Calculated properties

Within r2SCAN+rVV10, Fm-3m HoAs(100) on P213 RuSi(100) is found to have a minimum interfacial distance of 2.42 angstrom and an interface dipole of -0.63 eV.
Within r2SCAN+rVV10, R-3m NiBr2(0001) on P213 FeSi(100) is found to have a minimum interfacial distance of 2.59 angstrom.
Within r2SCAN+rVV10, PrMg2(110) deposited on AgGaS2(101) is found to have a minimum interfacial distance of 2.43 angstrom and an interface dipole of -0.98 eV.
PtGeSe(010) deposited on SiC(100) (F-43m) was studied in r2SCAN+rVV10, where its minimum interfacial distance equals 2.06 angstrom and its interface dipole equals -0.92 eV.
Within r2SCAN+rVV10, Cmmm Nb5B6(010) on Pm-3m YAg(100) is found to have a minimum interfacial distance of 2.98 angstrom and a contact potential of 0.69 eV.
hexagonal C(0001) deposited on cubic GaN(110) was studied in r2SCAN+rVV10, where its minimum interfacial distance equals 3.11 angstrom and its interface dipole equals -0.45 eV.
P42/mnm RuO2(110) on Fm-3m MgSe(100) was studied in r2SCAN+rVV10, where its minimum interfacial distance equals 1.95 angstrom and its interface dipole equals 1.04 eV.
Within r2SCAN+rVV10, RhTe(10-10) deposited on HfS2(0001) is found to have a minimum interfacial distance of 3.31 angstrom and an interface dipole of -0.46 eV.
PtSn(10-10) deposited on ZrGeTe4(010) was studied in r2SCAN+rVV10, where its minimum interfacial distance equals 2.69 angstrom and its interface dipole equals 0.08 eV.
Within r2SCAN+rVV10, Sb(0001) deposited on CuBS2(103) is found to have a minimum interfacial distance of 2.58 angstrom and an interface dipole of -0.43 eV.
Within r2SCAN+rVV10, Pd3B(001) deposited on Sb2S3(100) is found to have a minimum interfacial distance of 1.86 angstrom and an interface dipole of 0.27 eV.
Within r2SCAN+rVV10, ErMg(100) deposited on cubic GeTe(100) is found to have a minimum interfacial distance of 2.62 angstrom and an interface dipole of -1.29 eV.